## HoAgTe2 (space group P-421m)
HSE06 hybrid DFT results
remark: 4f moments left out
net magnetization: 0.00 Bohr magnetons per atom